Calculated properties

ZnGaInO<sub>4</sub>, O primary knock-on atom (PKA), layered, Ga/Zn-ordered structure, axes b < a < c, bonded to 2 Ga and 2 Zn, 182-atom cell at 0 K, kicked about 3° off [010], 33° from pointing at a bonded neighbour, on a line that passes 0.2 Å from the O atom 3.3 Å ahead, one trajectory after a recoil of 17.2 eV / HSE06 on r²SCAN geometries (remark: not checked against measurements; may be off, as a trajectory didn't conserve energy well; may depend on the k-points and the cell's size) / potential energy over the perfect crystal's (at the trajectory's highest frame) 13.44 eV
H interstitial near the o-HfO<sub>2</sub>(100)/a-SiO<sub>2</sub> interface, amorphous SiO<sub>2</sub> layer, 1.0 Å away from interface 2, bonded to 1 oxygen when the charge is +1, and to 1 hafnium and 1 silicon when it is -1 / hybrid DFT (HSE06) (remark: one site in one model; the H stays a proton, with its electrons on the stack's own atoms; this method missed its lab check) / effective correlation energy U (charge 0) -1.92 eV
(0001) face of beta-Si<sub>3</sub>N<sub>4</sub> bearing 6.0 NH<sub>2</sub> and 6.0 NH species per square nanometre, Si atom (in C2H7NSi; bonded to H and N, and to N of the surface) of the adsorbed product of the step N-SiH(NMe2)2* + H → N-SiH(NMe2)* + HNMe2 (earlier: SiH(NMe2)3 binds at N-H and loses NMe2 as HNMe2), adsorbed at a surface density of 0.67 × 10¹⁴ per cm² / r²SCAN ΔSCF on r²SCAN+rVV10 geometries (remark: not checked against measurements; the product may have lower forms) / core-level Si 2p3/2 binding-energy shift (relative to Si bonded to H and 3 N in gaseous SiH(NMe2)3) -1.48 eV / initial-state part of the Si 2p3/2 shift (relative to Si bonded to H and 3 N in gaseous SiH(NMe2)3) -0.16 eV / final-state (screening) part of the Si 2p3/2 shift (relative to Si bonded to H and 3 N in gaseous SiH(NMe2)3) -1.32 eV
HF-modified H-Si(110) (originally one H on each top Si, 3.2 HF/nm² added), recoil ejection of SiF3 from the surface, 1.25 nm² cell, 0 K, initial velocity along the outward normal given to the whole SiF<sub>3</sub> unit, which is anchored by 1 Si-Si bond and whose Si sits 0.97 Å below the top atom / DFT (r2SCAN) (remark: Bader's method divides the host's own bonds unreliably) / Bader charge of the kicked Si (before the kick) 2.14 e / mean Bader charge of the Si bonded to it (before the kick) 0.81 e
gas-phase formation of TiH<sub>2</sub>I<sub>2</sub> and SiH<sub>3</sub>I from TiHI<sub>3</sub> and SiH<sub>4</sub> via ligand exchange / transition-state theory with Eckart tunneling on r²SCAN-D4//ωB97X-D3(BJ) (remark: not checked against measurements) / log10 of the rate constant in cm³ molecule⁻¹ s⁻¹ (100 °C, high-pressure limit) -25.7 / log10 of the rate constant in cm³ molecule⁻¹ s⁻¹ (200 °C, high-pressure limit) -22.5 / log10 of the rate constant in cm³ molecule⁻¹ s⁻¹ (300 °C, high-pressure limit) -20.9 / log10 of the rate constant in cm³ molecule⁻¹ s⁻¹ (400 °C, high-pressure limit) -19.8
fluorinated ZnO(10-10) (wurtzite) with F at 11.9 per nm², surface Zn atom (bonded to 3 F and O, and to O of the adsorbate; 1.3 Å below the adsorbate-free surface's top heavy atom) beside intact adsorbed acetic acid, adsorbed at a surface density of 0.75 × 10¹⁴ per cm² / r²SCAN on r²SCAN+rVV10 geometries (remark: the surface is metastable, as it has a lower form) / Bader charge of Zn (ground state) 1.47 e / Bader charge of Zn (with the core hole, counting its charge) 2.08 e
rhombohedral LaAlO3 (R-3c), Ni on Al's site, net spin 1 μB at charge 0 and 2 μB at charge -1 / HISS (remark: such values missed their lab check) / relaxation energy (charge 0, from the geometry of charge -1) 1.31 eV / Huang Rhys factor (charge 0, from the geometry of charge -1) 27 / effective phonon energy (charge 0, along the 0/-1 configuration coordinate) 43 meV / relaxation energy (charge -1, from the geometry of charge 0) 1.46 eV / Huang Rhys factor (charge -1, from the geometry of charge 0) 30 / effective phonon energy (charge -1, along the 0/-1 configuration coordinate) 44 meV
fluorine-terminated rutile SnO<sub>2</sub>(110) at 9.3 F nm⁻², top Sn atom (originally bonded to 5 O and 1 F) carrying 1 CO, 1.29 nm² supercell / r²SCAN+rVV10 (remark: a state may be metastable; sensitive to the slab's thickness) / Bader charge of the Sn atom 2.63 e / total Bader charge of the ligands 0.06 e / outward displacement of the Sn atom 0.14 Å / length of the Sn atom's shortest bond to the surface 2.05 Å / number of the Sn atom's remaining bonds to the surface 5
wurtzite AlN (P6<sub>3</sub>mc), Ca<sub>Al</sub>-Y<sub>Al</sub> pair, charge +1, spin 1, about Cs symmetry, nucleus: Ca with 5 N at 2.19 to 2.69 Å, part of the defect, 2.21 Å from the atom with the most spin / DD-PBE0 on HSE06 geometries / net spin on the atom (in its Voronoi cell) 0.099 electrons
aqueous reaction Si(OH)<sub>3</sub>-OH + HF (Si-O bond cleavage), 6 additional explicit water molecules, 1 M etchant, associative mechanism / ωB97M-V/SMD//B3LYP-D4 (remark: this method missed its lab check) / Gibbs energy barrier at 25 °C (largest rise from the reactants or any minimum reached first) 57.7 kJ/mol / log10 of the Eyring rate per bond in s⁻¹ (25 °C, 1 mol/L of etchant) 2.7 / log10 of the second-order Eyring rate constant per bond in L mol⁻¹ s⁻¹ (25 °C, dilute limit) 2.7
bare Rh(111), ordered monolayer of the carboxylic acid C13H23F3O2 (R-COOH → RCOO* + ½ H2, R = 12,12,12-trifluorododecyl), 3.22 molecules per nm², 1 per cell / optB88-vdW on rev-vdW-DF2 geometries (remark: this kind of calculation missed its lab check; such changes were mostly too negative; noisy by about 0.05 eV) / change in work function on coating -0.75 eV
a-InZnO (In:Zn = 5:1), O atom (bonded to 4 In; 3.64 Å from the defect) at interstitial H (charge -1; as a hydroxyl; nearest metals In at 2.6 Å, In at 3.0 Å, In at 3.0 Å, In at 3.3 Å and In at 3.3 Å) / HSE06 on r²SCAN geometries (remark: such values missed their lab check; a learned potential made the glass; the structure isn't a minimum in HSE06; it may ionize in a larger cell; metals trap two of the electrons, and in HSE06 such forms are almost never as stable as charge +1; includes a lasting rearrangement of the glass) / quadrupole coupling C_Q of ¹⁷O 1.30 MHz
gaseous TiCl(OH)3, name: chlorotrihydroxotitanium / binary-encounter-Bethe (BEB) theory on G0W0 levels//ωB97X-D3(BJ) (remark: not checked against measurements) / total electron-impact ionization cross section at 12 eV 0.163 Å² / total electron-impact ionization cross section at 15 eV 1.64 Å² / total electron-impact ionization cross section at 20 eV 4.45 Å² / total electron-impact ionization cross section at 30 eV 8.42 Å² / total electron-impact ionization cross section at 50 eV 12.0 Å² / total electron-impact ionization cross section at 70 eV 13.0 Å²
gas-phase dissociative ionization e⁻ + BH(NMe2) → BH + NMe2⁺ (rearranged) + 2 e⁻ / ωB97M-V//ωB97X-D3(BJ) (remark: not checked against measurements) / thermochemical threshold energy at 0 K 10.33 eV
In-Ga-Zn oxide (amorphous, 3:1:1 metal atomic ratio), O atom (neighbours Ga at 1.84 Å (which has 4 O), Ga at 1.85 Å (3 O), Zn at 1.94 Å (4 O); 5.02 Å from the defect) at an O vacancy holding one H (charge 0; as H on metal; the missing O was bonded to 2 In and 2 Zn; nearest metals Zn at 1.8 Å, In at 2.1 Å, Zn at 2.5 Å, In at 2.5 Å and Zn at 3.7 Å) / LAK on r²SCAN geometries (remark: not checked against measurements; a learned potential made the glass; it may ionize in a larger cell; this form is never the stable one in HSE06) / isotropic ¹⁷O hyperfine coupling -93.0 MHz / principal ¹⁷O hyperfine value (smallest in size) -85.0 MHz / principal ¹⁷O hyperfine value (middle in size) -85.0 MHz / principal ¹⁷O hyperfine value (largest in size) -110 MHz
amorphous phase of As<sub>2</sub>Se<sub>3</sub>, reaction As-Se + HCl → As-Cl + H-Se of one molecule with one As-Se bond, one bond selected for low TS and product energies, r = 2.43 Å, CN(attacked As) = 3 Se, CN(leaving Se) = 2 As, angle at the leaving atom 88° / transition-state theory on r²SCAN+rVV10 (remark: not checked against measurements; a learned potential made the glass; may be several orders of magnitude too high; the highest of 2 saddles; a higher saddle may lie on the way; no tunnelling or back reaction) / log10 of the rate constant in s⁻¹ (once the molecule is beside the bond, 25 °C) 4.9 / log10 of the rate per bond in s⁻¹ (in equilibrium with the gas at 1 bar, 25 °C) -1.4